DFT-r2SCAN run on Ir2Ga2Si (P-3m1) finished: CIELAB lightness L* = 66, CIELAB a* = 5, b* value = -10, CIELAB chroma C* = 11
DFT-r2SCAN run on RuGa (No. 12) finished: CIELAB lightness L* = 82, CIELAB a* = 2, b* value = -1, CIELAB chroma C* = 2
DFT-r2SCAN run on DyRu4B4 (No. 142) finished: CIELAB lightness L* = 80, CIELAB a* = -1, b* value = 3, CIELAB chroma C* = 3
DFT-r2SCAN run on GdMg2Ag (No. 225) finished: CIELAB lightness L* = 75, CIELAB a* = 3, b* value = -4, CIELAB chroma C* = 5